First-principles data

According to PET-OMat-S (machine-learned potential), Rh4NiMn5 in P3m1, No. 156 has a volume of 12.1 Å³/atom.
According to DFT (r2SCAN), Y2ZnSnO6 in C2/m, No. 12 has a median optical transition energy of 8.955 eV.
At the hybrid DFT (HSE06) level, Al3N2As in Cmc21 shows a calculated Eg^dir of 3.005 eV and a harmonic mean of the directional hole effective masses of 0.869 m_e.
According to hybrid DFT (HSE06), Ba2BiTaO6 in C2/m (-1.5% biaxial strain in the (010) plane) has a d_max from Ba to its first coordination shell of 2.787 Å and a strain along the (010) plane normal of 1.274 %.
According to DFT-PBEsol, ordered Mg0.5Cd0.5Ni2Ga in Cmmm, No. 65 (remark: doubtful: it relaxed to a cell whose proportions differ from the given one's by over 8%; without LO-TO splitting) has a highest Γ-point phonon frequency of 331 cm^-1.
At the HSE12 level, CaAgBi2 in P4/nmm, No. 129 (remark: without LO-TO splitting) shows a highest Γ-point phonon frequency of 162 cm^-1.
At the DFT (LDA) level, CO2 in Pbcn, No. 60 (external pressure of 1.5 GPa) shows a me* of 0.84 m_e.
According to hybrid DFT (HSE06), Ba4Sr3MgSi4 in Pm, No. 6 has a ΔEf of -0.39 eV atom⁻¹.